Calculated properties

With PBEsol, we obtain for MgCd3SeTe3 [P3m1] (+1.5% uniaxial strain along [11-20], other dimensions held) a lowest optical phonon at the zone centre (negative if imaginary) of 24.42 cm⁻¹. With PBE0-1/3, we obtain for CaO$_{2}$ [C2/c] a calculated smallest direct gap of 6.993 eV.